Calculated properties

## amorphous InGaZnO4 of low density (4.75 g/cm³), Ga atom (bonded to 4 O; 3.58 Å from the defect) at an O vacancy (charge +2; the missing O was bonded to 2 In and 1 Zn; nearest metals In at 2.5 Å, Zn at 2.6 Å, In at 2.7 Å, Ga at 3.3 Å and Ga at 3.6 Å)
HSE06 on r2SCAN geometries results
remark: such values missed their lab check; a learned potential made the glass; the structure isn't a minimum in HSE06; includes a lasting rearrangement of the glass
⁷¹Ga quadrupolar coupling constant C_Q: -23.3 MHz